Calculated properties

- h-BN in P63/mmc, Be on B's site next to Be on B's site, at the measured lattice, charge 0, spin 1, about C1 symmetry, nucleus: Be with 3 N at 1.60 to 1.65 Å, part of the defect, 1.6 Å from the atom with the most spin: r²SCAN on HSE06 geometries ⁹Be isotropic hyperfine interaction constant a 5.28 MHz, ⁹Be dipolar HFC constant A_dip (A∥ = A_iso + 2A_dip) -0.66 MHz, ⁹Be nuclear quadrupolar coupling constant CQ 1.46 MHz, Voronoi spin population of the atom 0.005 electrons
- cubic Sc2O3 in No. 206, N_O, M_tot = 2 μ_B at q = +3, M_tot = 1 μ_B at q = +2: r²SCAN (remark: one charge is never the lowest (negative U); this method missed its lab check) charge-state transition level (3+/2+) referenced to the VBM 0.44 eV, charge-state transition level (3+/2+) under the CBM 4.00 eV